Computed values

monoclinic Pb2TeSe6 (C2/m, #12) by HSE06 hybrid DFT (remark: doubtful) -> density of states within about 0.2 eV of the Fermi level 0.077 states/eV per atom
monoclinic PbSi3C3Sn (Pm, #6), at the lattice parameters of GeSi3C3Sn by r2SCAN meta-GGA (remark: without LO-TO splitting) -> highest zone-center phonon frequency 871 cm-1
YInSiGeO7 (P1) by DFT (PBEsol) -> mean electronic relative permittivity 3.572, long-wavelength refractive index (mean over directions) 1.890
tetragonal MgTaSb (P4/nmm, #129), at the lattice parameters of MgHfSb by DFT-LDA -> density of states within about 0.2 eV of the Fermi level 0.815 states/eV per atom
rhombohedral ordered GaAs0.4Sb0.6 (R-3m, #166) by HSE06 hybrid DFT -> formation energy 0.01 eV/atom
As2O2Se (I4/mmm) by MS0 -> density of states within about 0.2 eV of the Fermi level 0.044 states/eV per atom
orthorhombic SnGe8C3 (Pmm2, #25) by GFN1-xTB (tight binding) (remark: without LO-TO splitting) -> highest zone-center phonon frequency 581 cm-1
Na2TaNb5O16 (P1) by r2SCAN meta-GGA (remark: without LO-TO splitting) -> highest zone-center phonon frequency 898 cm-1
monoclinic WP2 (C2/m, #12), +1.5% strain applied along the [100] axis by r2SCAN meta-GGA -> density of states within about 0.2 eV of the Fermi level 0.279 states/eV per atom, energy relative to the unstrained cell 3.923 meV/atom, uniaxial stress, positive in tension 5.561 GPa
tetragonal LaAu2Ge2 (I4/mmm, #139) by HSE06 hybrid DFT (remark: without LO-TO splitting) -> highest zone-center phonon frequency 252 cm-1
tetragonal AgYSn2 (P4/mmm, #123), at the lattice parameters of MgYSn2 by r2SCAN-L (remark: doubtful) -> mean Fermi velocity 6.416 10⁵ m/s
tetragonal InAl2P2N (I-4m2, #119) by DFT (PBEsol) -> elastic constant C13 77.24 GPa, elastic constant C33 105.5 GPa, elastic constant C44 51.07 GPa, Poisson's ratio (Hill average) 0.304, Vickers hardness (empirical estimate) 6.653 GPa, longitudinal speed of sound in a polycrystal 6.383 km/s
trigonal Ta2CO (P3m1, #156), at the lattice parameters of Ta2CN by HSE03 -> calculated band gap 0.00 eV
FeB-type ZrGe by HSE06 hybrid DFT (remark: without LO-TO splitting) -> highest zone-center phonon frequency 266 cm-1
orthorhombic BaCu4As2 (Cmmm, #65), pressurized to 15 GPa by HSE06 hybrid DFT -> calculated band gap 0.00 eV
trigonal Ti2S2SeTe (P3m1, #156) by DFT-LDA -> volume 19.8 Å³/atom
triclinic KGaGeSe3S (P1, #1) by HSE06 hybrid DFT -> formation energy -0.76 eV/atom
rhombohedral Na4ZnP2 (R-3m, #166) by PET-OMat-S (machine-learned potential) -> formation energy -0.41 eV/atom
cubic Nb2CrMn (Fm-3m, #225) by DFT-LDA -> formation energy -0.05 eV/atom
tetragonal Rb2PdF5 (P4/mmm, #123), pressurized to 2.5 GPa by HSE12s (remark: without LO-TO splitting) -> highest zone-center phonon frequency 571 cm-1
antifluorite Li2Te (Fm-3m, #225), -0.5% (001) biaxial strain by DFT (PBEsol) -> static dielectric constant 8.3
tetragonal ZrNi2Si2 (I4/mmm, #139), -0.75% strain applied along the [001] axis by DFT (PBEsol) -> density of states within about 0.2 eV of the Fermi level 0.572 states/eV per atom, Drude plasma energy (mean over directions) 5.314 eV, Drude plasma energy (in the basal plane) 4.651 eV, Drude plasma energy (along c) 6.438 eV, resistivity times mean free path, ρλ (mean over directions) 9.443 10⁻¹⁶ Ω m², resistivity times mean free path, ρλ (in the basal plane) 11.42 10⁻¹⁶ Ω m²
tetragonal Pb2TiNbO6 (P4/mmm, #123), +2% (001) biaxial strain by SCAN+rVV10 -> density of states within about 0.2 eV of the Fermi level 0.269 states/eV per atom, energy relative to the unstrained cell 11.21 meV/atom, mean in-plane stress, positive in tension 6.904 GPa
LiNiP (P4/nmm), on the lattice of RhNiP by WC -> density of states within about 0.2 eV of the Fermi level 0.665 states/eV per atom
cubic VRuAs (F-43m, #216) by DFT (PBEsol) (remark: doubtful: the gap is so narrow that the bands may be crossed or inverted) -> calculated smallest direct gap 1.143 eV
tetragonal Zr2SiAsTe2 (P-4m2, #115), +0.75% (001) biaxial strain by r2SCAN+rVV10 -> density of states within about 0.2 eV of the Fermi level 0.228 states/eV per atom, energy relative to the unstrained cell 1.369 meV/atom, mean in-plane stress, positive in tension 1.298 GPa
cubic NbWV4 (F-43m, #216) by HSE06 hybrid DFT -> Poisson's ratio (Hill average) 0.332, longitudinal speed of sound in a polycrystal 6.262 km/s, transverse speed of sound in a polycrystal 3.138 km/s, elastic Debye temperature 431.2 K
orthorhombic InGaAl2N4 (Amm2, #38) by DD-RSH-CAM -> calculated band gap 3.43 eV
monoclinic Ag2CdSiS3Te (Cm, #8) by HSE06 hybrid DFT -> volume 24.5 Å³/atom
Ga4TeSeS2 (Cm), +2% biaxial strain in the (100) plane, other dimensions held by HSEsol -> calculated band gap 1.27 eV
monoclinic VCdI4 (C2/m, #12) by r2SCAN+D3(BJ) -> hole mass (harmonic mean over directions) 2.316 m_e, largest spin moment on one atom 2.786 μB
cubic SrInF6 (Fm-3m, #225) by DFT (PBEsol) -> calculated band gap 0.00 eV